Task: estimate the r2SCAN meta-GGA result for an O atom (bonded to 1 Ga and 2 Zn; 2.67 Å from the defect) at an O vacancy (charge 0; the missing O was bonded to 1 In, 1 Ga and 1 Zn; nearest metals Zn at 1.4 Å, Ga at 1.7 Å, In at 1.9 Å, Zn at 2.8 Å and Zn at 3.4 Å) in amorphous InGaZnO<sub>4</sub> with a low mass density of 5.53 g cm⁻³ (remark: not checked against measurements; a learned potential made the glass; with the core hole its sign may differ).
Answer: initial-state O 1s binding-energy shift (relative to its element's mean in the defect-free film) -0.24 eV and initial-state O 1s binding-energy shift (relative to the same atom without the defect) 0.15 eV